At the scalar-relativistic r2SCAN level, an isolated K⁰–Ga⁰ atom pair (for the lowest-energy unrestricted determinant found) shows an excess of α over β electrons at an interatomic distance of 0.5 Å of 2, an excess of α over β electrons at an interatomic distance of 0.6 Å of 2, an excess of α over β electrons at an interatomic distance of 0.7 Å of 2, an excess of α over β electrons at an interatomic distance of 0.8 Å of 2, an excess of α over β electrons at an interatomic distance of 0.9 Å of 2 and an excess of α over β electrons at an interatomic distance of 1 Å of 2.
According to scalar-relativistic Hartree-Fock, an isolated Ti⁰–Hg⁰ atom pair (for the lowest-energy unrestricted determinant found) (remark: unlike r2SCAN's) has an excess of α over β electrons at an interatomic distance of 2.6 Å of 2.
At the scalar-relativistic MP2 level, an isolated Sc⁰–Re⁰ atom pair (for the lowest-energy unrestricted determinant found) (remark: unlike r2SCAN's) shows an excess of α over β electrons at an interatomic distance of 1.6 Å of 0.00 and an excess of α over β electrons at an interatomic distance of 2 Å of 0.00.
At the scalar-relativistic r2SCAN level, an isolated Tc⁰–Ba⁰ atom pair (for the lowest-energy unrestricted determinant found) shows an excess of α over β electrons at an interatomic distance of 1.4 Å of 1, an excess of α over β electrons at an interatomic distance of 1.5 Å of 1, an excess of α over β electrons at an interatomic distance of 1.6 Å of 1, an excess of α over β electrons at an interatomic distance of 1.8 Å of 1, an excess of α over β electrons at an interatomic distance of 2 Å of 1 and an excess of α over β electrons at an interatomic distance of 2.2 Å of 3.
At the scalar-relativistic r2SCAN level, an isolated P⁰–Cd⁰ atom pair (for the lowest-energy unrestricted determinant found) shows an excess of α over β electrons at an interatomic distance of 0.6 Å of 1, an excess of α over β electrons at an interatomic distance of 0.7 Å of 1, an excess of α over β electrons at an interatomic distance of 0.8 Å of 1, an excess of α over β electrons at an interatomic distance of 0.9 Å of 1, an excess of α over β electrons at an interatomic distance of 1 Å of 1 and an excess of α over β electrons at an interatomic distance of 1.1 Å of 1.
At the scalar-relativistic r2SCAN level, an isolated B⁰–Re⁰ atom pair (for the lowest-energy unrestricted determinant found) (remark: spin-contaminated, so the true ground state's may differ) shows an excess of α over β electrons at an interatomic distance of 1.1 Å of 2, an excess of α over β electrons at an interatomic distance of 1.2 Å of 2, an excess of α over β electrons at an interatomic distance of 1.3 Å of 2, an excess of α over β electrons at an interatomic distance of 1.4 Å of 2, an excess of α over β electrons at an interatomic distance of 1.5 Å of 2 and an excess of α over β electrons at an interatomic distance of 1.6 Å of 2.
According to scalar-relativistic LDA, an isolated Al⁰–Te⁰ atom pair (for the lowest-energy unrestricted determinant found) (remark: unlike r2SCAN's) has an excess of α over β electrons at an interatomic distance of 0.4 Å of 1.
At the scalar-relativistic r2SCAN level, an isolated Li⁰–Se⁰ atom pair (for the lowest-energy unrestricted determinant found) shows an excess of α over β electrons at an interatomic distance of 0.35 Å of 1, an excess of α over β electrons at an interatomic distance of 0.4 Å of 1, an excess of α over β electrons at an interatomic distance of 0.45 Å of 1, an excess of α over β electrons at an interatomic distance of 0.5 Å of 1, an excess of α over β electrons at an interatomic distance of 0.6 Å of 1 and an excess of α over β electrons at an interatomic distance of 0.7 Å of 1.